Simulation summary

Nb14RuPt in Cmmm, No. 65, neutral niobium vacancy defect (Vac(Nb)) (site 2 of 6), pure-element reservoirs, 32-atom supercell / r²SCAN-L (remark: doubtful: it includes the strain energy of another functional's geometry) / ΔE_f: 2.89 eV
WCo2Ga in P4/mmm, No. 123, neutral cobalt-on-tungsten antisite (Co(W)), pure-element reservoirs, 32-atom supercell / GGA-PBEsol / ΔE_f: 0.60 eV
NiCN2 in Cmcm, No. 63, neutral carbon-on-nickel antisite (C(Ni)), pure-element reservoirs, 32-atom supercell / r²SCAN (remark: doubtful: it includes the strain energy of another functional's geometry) / ΔE_f: 4.20 eV
Tl2PbZrS4 in C2/c, neutral Zr-on-Pb antisite, 32-atom cell, from the pure elements / HSE (remark: doubtful: it includes the strain energy of another functional's geometry) / ΔE_f: -1.09 eV
TaRh6Pt5 in Cmmm, No. 65, neutral tantalum-on-platinum antisite (Ta(Pt)) (site 2 of 3), pure-element reservoirs, 36-atom supercell / OFR2 (remark: doubtful: it includes the strain energy of another functional's geometry) / ΔE_f: -1.18 eV
SrCu2GeS4 in P3221, neutral S vacancy (site 1 of 2), 24-atom cell, from the pure elements / GGA-PBEsol / ΔE_f: 2.01 eV
CaRuPtSi2 in I-4m2, No. 119, neutral interstitial calcium (Ca(i)), pure-element reservoirs, 25-atom supercell / mBEEF (remark: doubtful: it includes the strain energy of another functional's geometry) / ΔE_f: 5.57 eV
Ba2AuZn3 in Fmmm, No. 69, neutral gold vacancy defect (Vac(Au)), pure-element reservoirs, 36-atom supercell / r²SCAN / ΔE_f: 1.78 eV
NbNi4Al5 in P4/mmm, No. 123, neutral aluminum vacancy defect (Vac(Al)) (site 3 of 3), pure-element reservoirs, 40-atom supercell / BEEF-vdW (remark: doubtful: it includes the strain energy of another functional's geometry) / ΔE_f: 2.42 eV
TaRu5Al4 in P4/mmm, No. 123, neutral aluminum-on-tantalum antisite (Al(Ta)), pure-element reservoirs, 40-atom supercell / HSE (remark: doubtful: it includes the strain energy of another functional's geometry) / ΔE_f: -0.01 eV
ordered Cs0.5Rb0.5MgBi in P4mm, No. 99, neutral bismuth vacancy defect (Vac(Bi)) (site 1 of 2), pure-element reservoirs, 24-atom supercell / HSE (remark: doubtful: it includes the strain energy of another functional's geometry) / ΔE_f: 3.23 eV
SrAu3Ag2 in P6/mmm, No. 191, neutral silver-on-gold antisite (Ag(Au)), pure-element reservoirs, 36-atom supercell / r²SCAN+SOC (remark: doubtful: it includes the strain energy of another functional's geometry) / ΔE_f: 0.35 eV
YScAs2O8 in I-4m2, neutral As vacancy (site 1 of 2), 36-atom cell, from the pure elements / r²SCAN+rVV10 / ΔE_f: 12.55 eV
CaSn4Se5 in Immm, No. 71, neutral selenium vacancy defect (Vac(Se)) (site 1 of 3), pure-element reservoirs, 30-atom supercell / LDA / ΔE_f: 2.79 eV
NiAu3 in P4/mmm, No. 123, neutral gold vacancy defect (Vac(Au)) (12-fold site), supercell size: 32 atoms, chemical potential limit: Au-rich / PET-MAD-S 1.6 (machine-learned potential) / ΔE_f: 0.57 eV
Ti2Si2MoC5 in R3m, No. 160, neutral titanium-on-silicon antisite (Ti(Si)) (site 2 of 2), pure-element reservoirs, 40-atom supercell / HSE (remark: doubtful: it includes the strain energy of another functional's geometry) / ΔE_f: -0.23 eV
Ga2Al5BAs8 in Fmm2, No. 42, neutral aluminum-on-arsenic antisite (Al(As)) (site 1 of 4), pure-element reservoirs, 32-atom supercell / r²SCAN (remark: doubtful) / ΔE_f: 3.42 eV
Sc6ZrS8 in Fm-3m, neutral S interstitial, 30-atom cell, from the pure elements / r²SCAN+SOC (remark: doubtful: it includes the strain energy of another functional's geometry) / ΔE_f: 2.28 eV
Pt5ZnAs in P4/mmm, neutral B interstitial, 28-atom cell, from the pure elements / r²SCAN+D3(BJ)+SOC (remark: doubtful: it includes the strain energy of another functional's geometry) / ΔE_f: 0.41 eV
ZrTi2AgN in P4/mmm, No. 123, neutral titanium-on-silver antisite (Ti(Ag)), pure-element reservoirs, 30-atom supercell / HSE (remark: doubtful: it includes the strain energy of another functional's geometry) / ΔE_f: -0.14 eV
Ru2PtNiAl4 in R-3m, No. 166, neutral nickel-on-aluminum antisite (Ni(Al)) (next to 6 Al, 1 Ni, 3 Pt and 4 Ru), pure-element reservoirs, 32-atom supercell / GGA-PBEsol / ΔE_f: 1.49 eV
Pd6Sn2P in P31m, neutral Pd vacancy (10-fold site), 27-atom cell, from the pure elements / rev-vdW-DF2 (remark: doubtful: it includes the strain energy of another functional's geometry) / ΔE_f: 0.81 eV
LiCu3MnSe4 in P-43m, neutral Li vacancy, 36-atom cell, from the pure elements / PET-OMat-S (machine-learned potential) / ΔE_f: 1.56 eV
InNbO3, neutral indium-on-niobium antisite (In(Nb)) in a sheet, pure-element reservoirs, 30-atom supercell / HSE (remark: doubtful: it includes the strain energy of another functional's geometry) / ΔE_f: 6.37 eV
ordered BaIn0.5Ga3.5 in P-4m2, No. 115, neutral gallium vacancy defect (Vac(Ga)) (site 4 of 5), pure-element reservoirs, 30-atom supercell / r²SCAN+rVV10+SOC (remark: doubtful: it includes the strain energy of another functional's geometry) / ΔE_f: 1.64 eV
Ba8RhPt3 in R-3m, No. 166, neutral interstitial barium (Ba(i)), pure-element reservoirs, 24-atom supercell / r²SCAN+D3(BJ)-ATM / ΔE_f: 1.58 eV
ScIn6GaN8 in C2/m, neutral Sc-on-In antisite (site 3 of 3), 32-atom cell, from the pure elements / optB88-vdW (remark: doubtful: it includes the strain energy of another functional's geometry) / ΔE_f: -4.85 eV
Y2Co2Ga in P4/mbm, No. 127, neutral cobalt-on-gallium antisite (Co(Ga)), pure-element reservoirs, 30-atom supercell / HSE (remark: doubtful: it includes the strain energy of another functional's geometry) / ΔE_f: 0.83 eV
Ca2PtAu in Fm-3m, No. 225, neutral nitrogen interstitial (N(i)), pure-element reservoirs, 32-atom supercell / PET-OMat-S (machine-learned potential) / ΔE_f: 0.28 eV
Sc4Rh2PdZn in R-3m, No. 166, neutral palladium-on-rhodium antisite (Pd(Rh)), pure-element reservoirs, 32-atom supercell / SevenNet-0 (machine-learned potential) / ΔE_f: 0.28 eV
BaZnO2 in Cmcm, neutral Li interstitial, 32-atom cell, from the pure elements / SevenNet-0+D3(BJ) (machine-learned potential) / ΔE_f: -0.19 eV
Cs2OsO2F4 in C2/m, No. 12, neutral oxygen vacancy defect (Vac(O)), pure-element reservoirs, 36-atom supercell / HSE (remark: doubtful: it includes the strain energy of another functional's geometry) / ΔE_f: 2.48 eV